Calculated properties

When the first reaction intermediate for OH⁻(aq) cleaving the Si-Si bond of Si(OH)₃-SiH₂F (a silicon cluster model) (3 further explicit waters, etchant at 1 mol/L, associative path; at this point: adduct) is calculated with B3LYP-D4/C-PCM, the r(Si–Si_leaving) is 2.344 Å.
When the etch step (*O)3Si(OH) + HF(g) + H2O(g) → (*O)2SiF(OH) + *OH + H2O(g) (HF breaking the Si-O back bond, with H2O as the proton's relay) on amorphous SiO₂ terminated by -OSi(CH₃)₃ at 2.1 nm⁻² and -OH at 2.1 nm⁻² (at the Si atom initially coordinated to four O atoms at 1.60, 1.61, 1.62 and 1.65 Å, breaking the 1.61 Å bond, 1.45 nm² supercell) is calculated with transition-state theory on HSE06-D3(BJ)//r2SCAN+rVV10 (remark: r2SCAN+rVV10 missed its lab check on barriers; a higher saddle may lie on the way; a lower path may exist; one patch of a glass that a learned potential made; one site of one small amorphous model; the products lie above the transition state), the base-10 logarithm of the first-order rate constant in s⁻¹ for reaction of the adsorbed reactant at 25 °C is -14.2, the base-10 logarithm of the first-order rate constant in s⁻¹ for reaction of the adsorbed reactant at 250 °C is -2.4 and the base-10 logarithm of the first-order rate constant in s⁻¹ for reaction of the adsorbed reactant at 600 °C is 4.0.
We ran LAK on r2SCAN geometries on an O atom (bonded to 3 Ga; 2.59 Å from the defect) (the lower in coupling of 2 such) at an O vacancy holding one H (charge -1; as H on metal; the missing O was bonded to 3 Ga; nearest metals Ga at 1.9 Å, Ga at 2.0 Å, Ga at 2.2 Å, Ga at 3.0 Å and Ga at 3.2 Å) in am-Ga₂O₃ (remark: such values missed their lab check; a learned potential made the glass; metals trap two of the electrons) and found that its ¹⁷O quadrupolar coupling constant C_Q is 4.71 MHz.
When the Nb(CH₃)₃Cl₂ adsorbate on the silicon-terminated (10-12) face of NbSi₂ already covered by 13.7 additional silicon atoms per square nanometer (1.53 nm² surface supercell) is calculated with RPBE//rev-vdW-DF2 (remark: the same calculation in rev-vdW-DF2 missed its lab check on clean surfaces; an adsorbed state may be short-lived; a ligand has nearly left the adsorbed molecule; the layer has a lower arrangement that the search missed), the binding energy to the surface (negative if bound) is 0.30 eV and the shift in adsorption energy vs. the clean surface (positive if weaker) is -0.11 eV.
We ran r2SCAN+rVV10 on a 3-atom Mn cluster on hydroxylated monoclinic HfO2(-111), with 2.3 terminal OH and 2.3 bridging OH per nm² (lowest flat-lying form) and found that its minimum Mn-Mn interatomic distance in the cluster is 2.47 Å, its shortest interatomic distance to O in the surface is 2.05 Å, its Σq_Bader over the cluster atoms is 0.92 e, its Hirshfeld-partitioned net spin moment on the supported cluster is 4.9 Bohr magnetons and its E_adh (vs. isolated cluster at its as-adsorbed geometry, positive if bound) is 3.71 eV.
We ran HSE on carbon on an outer N site in a free-standing MoSi₂N₄ monolayer (remark: such sites, shapes and spins missed their lab check) and found that its total magnetic moment (spin only) in charge state -1 is 0.0 Bohr magnetons, its nearest-neighbor distance of the C atom (to Si) in the -1 charge state is 1.76 Å and its net Bader charge of C in the -1 charge state is -2.83 e.
When interstitial Sb (Sbᵢ) diffusion in TiC (space group #225) is calculated with optB86b-vdW on r2SCAN geometries (remark: not checked against measurements), the migration energy for three-dimensional diffusion is 4.98 eV, the formation energy of the highest transition state for Sb migration, referenced to bulk Sb is 14.25 eV, the true interstitial energy above the ground-state configuration on a host lattice site is 3.96 eV and the direct interstitial hopping barrier (no intermediate substitutional configuration) is 1.02 eV.
When a C atom (bonded to N and 3 C; C-N 1.48 Å, C-C 1.52 to 1.53 Å) of intact adsorbed SiH2(NHtBu)2 on bare Si(100) p(2×2) surface with tilted dimers (0.42 nm⁻² coverage) is calculated with r2SCAN on r2SCAN+rVV10 geometries (remark: at best metastable, as a reacted form is lower), the ground-state QTAIM charge of C is 0.41 e, the Bader charge of C with the core hole (hole charge included) is -0.69 e and the Bader electrons gained by the adsorbate upon core-hole creation (overestimates the charge transfer) is 0.17.
We ran G0W0@ωB97X-D3(BJ)//ωB97X-D3(BJ) on gaseous Fe(C4H6)(CO) (name: (butadiene)(carbonyl)iron) (remark: not checked against measurements; spin-contaminated) and found that its binding energy of the occupied level numbered 7 from the HOMO, degenerate sets counted once is 9.6 eV, its binding energy of the occupied level numbered 8 from the HOMO, degenerate sets counted once is 9.7 eV, its binding energy of the occupied level numbered 9 from the HOMO, degenerate sets counted once is 10.3 eV, its binding energy of the occupied level numbered 10 from the HOMO, degenerate sets counted once is 11.9 eV, its binding energy of the occupied level numbered 11 from the HOMO, degenerate sets counted once is 12.1 eV and its binding energy of the occupied level numbered 12 from the HOMO, degenerate sets counted once is 13.0 eV.
When gaseous Ge(NMe2)4 (name: tetrakis(dimethylamino)germane) is calculated with binary-encounter-Bethe (BEB) theory on G0W0 levels//ωB97X-D3(BJ) (remark: not checked against measurements), the total electron-impact ionization cross section Q_ion(8 eV) is 0.0243 Å², the total electron-impact ionization cross section Q_ion(10 eV) is 1.06 Å², the total electron-impact ionization cross section Q_ion(12 eV) is 2.44 Å², the total electron-impact ionization cross section Q_ion(15 eV) is 5.94 Å², the total electron-impact ionization cross section Q_ion(20 eV) is 14.4 Å² and the total electron-impact ionization cross section Q_ion(30 eV) is 26.7 Å².
When RuSi (space group #221) ([210] tensile deformation with full transverse and shear relaxation) is calculated with GGA-PBEsol, the tensile stress (true) at 1% extension is 2.90 GPa, the tensile stress (true) at 2.5% extension is 7.37 GPa and the tensile stress (true) at 5% extension is 14.4 GPa.
We ran r²SCAN on an O atom (bonded to 1 In, 1 Ga and 2 Zn; 3.32 Å from the defect) at an O vacancy holding one H (charge -1; as H on metal; the missing O was bonded to 2 In and 2 Zn; nearest metals In at 2.0 Å, Zn at 2.0 Å, In at 2.1 Å, Zn at 2.3 Å and Ga at 3.4 Å) in a-InGaZnO (In:Ga:Zn = 2:1:2) (remark: not checked against measurements; a learned potential made the glass; it may ionize in a larger cell; metals trap two of the electrons, and in HSE06 such forms are almost never as stable as charge +1; without the cell's charged background, about 0.2 eV higher per unit of positive charge; with the core hole its sign may differ) and found that its initial-state chemical shift of the O 1s binding energy from its mean in the defect-free film is 0.20 eV and its defect-induced initial-state shift in the O 1s binding energy of the same atom is 0.06 eV.
We ran HSE on the S_As defect in ordered AlSb₀.₅As₀.₅ (space group #115) (ordered alloy, chemical potentials referenced to the elemental phases) (remark: not checked against measurements) and found that its formation energy (E_F = E_g/2) is -0.26 eV, its defect charge state q (E_F at midgap) is 1 e and its formation energy E_f of the defect with charge +1 for a Fermi level at the top of the valence band is -0.93 eV.
When Ca at the Σ5 (310)[001] symmetric tilt grain boundary in bcc Mo (substituting on the most open Mo site, one solute atom per 0.78 nm²) is calculated with r²SCAN (remark: this method missed its lab check), the E_seg relative to a substitutional site in bulk Mo (negative if bound) is -1.05 eV.
When gaseous Mn(NH2)(CO)3 (name: amidotricarbonylmanganese) is calculated with binary-encounter-Bethe (BEB) theory on G0W0 levels//ωB97X-D3(BJ) (remark: not checked against measurements), the ⟨σ_ion v⟩ for Maxwellian electrons at kT_e = 2 eV is 4.8e-16 m³/s, the ⟨σ_ion v⟩ for Maxwellian electrons at kT_e = 3 eV is 3.2e-15 m³/s, the ⟨σ_ion v⟩ for Maxwellian electrons at kT_e = 5 eV is 1.9e-14 m³/s and the ⟨σ_ion v⟩ for Maxwellian electrons at kT_e = 10 eV is 9.7e-14 m³/s.
When the band of the O-H stretch of weakly hydrogen-bonded OH bonded to Ge and Hf (one mode per cell) at the reacting site after the step O-H* + HfCl4 → O-HfCl3* + HCl on OH/H-terminated Ge(100)-(2×1) (one of each per dimer, all OH on the same side of the dimer row) (1.3 nm² supercell) is calculated with r2SCAN+rVV10 (remark: the product may have lower forms; rough for a hydrogen-bonded group), the 0→1 transition wavenumber (Morse oscillator estimate) is 3438 cm⁻¹.